Simulation summary

DFT (r2SCAN) predicts that GaAg3 [P-6m2, #187] has a theoretical band gap of 0.00 eV.